DFT results

diamond cubic Si (Fd-3m), Sn on Si's site next to interstitial Ni, net spin 1 μB at charge +1 and 0 μB at charge 0 by HSE06 hybrid DFT (remark: the pair isn't bound at some charges; from an extrapolated curve; such barriers missed their lab check, and real ones can be far lower) → classical hole-capture energy barrier from the crossing of the configuration-coordinate curves, initial charge 0 0.01 eV
rutile TiO2 (P42/mnm), vacancy of Ti, net spin 1 μB at charge -3 and 0 μB at charge -4 by DD-r²SCAN (remark: one charge is never the lowest (negative U); depends on the cell's size; such barriers missed their lab check, and real ones can be far lower) → classical electron capture barrier at charge -3 from the configuration coordinate diagram 0.44 eV
monoclinic hafnium(IV) oxide (P2₁/c), La incorporated on the Hf sublattice neighboring C incorporated on the O sublattice, oxygen site having 3 hafnium neighbours, mean distance 2.08 Å, excess of spin-up over spin-down worth 0 μB at charge +3 and 1 μB at charge +2 by DD-r²SCAN (remark: it has rearranged away from the named sites; the host also self-traps holes; such barriers missed their lab check, and real ones can be far lower) → classical hole-capture energy barrier from the crossing of the configuration-coordinate curves, initial charge +2 0.53 eV, Marcus barrier for valence-band hole capture by the +2 charge state 0.61 eV
4H-carborundum (P6₃mc), C monovacancy neighboring F incorporated on the C sublattice, kk configuration on C sites, total magnetic moment 0 μ_B for q = +3 and 1 μ_B for q = +2, metastable configuration for q = +3 by HSE06 hybrid DFT (remark: from an extrapolated curve; such barriers missed their lab check, and real ones can be far lower) → classical electron capture barrier at charge +3 from the configuration coordinate diagram 1.15 eV
β-gallium sesquioxide, Na incorporated on the Ga sublattice, gallium site having 6 oxygen neighbours, mean distance 2.00 Å, excess of spin-up over spin-down worth 1 μB at charge -1 and 0 μB at charge -2 by HISS (remark: such barriers missed their lab check, and real ones can be far lower) → classical electron capture barrier at charge -1 from the configuration coordinate diagram 0.58 eV, nonradiative electron capture barrier in the Marcus approximation, charge state -1 before capture 0.64 eV
hafnium zirconate (HfZrO₄) (Pc), S incorporated on the O sublattice, on the O sublattice with 1 Hf and 2 Zr neighbours, average bond length 2.11 Å, total magnetization 0 μB for q = 0 and 1 μB for q = -1, in a metastable structure at q = 0 by DD-r²SCAN (remark: from an extrapolated curve; such barriers missed their lab check, and real ones can be far lower) → classical electron capture barrier at charge 0 from the configuration coordinate diagram 0.00 eV, nonradiative electron capture barrier in the Marcus approximation, charge state 0 before capture 0.01 eV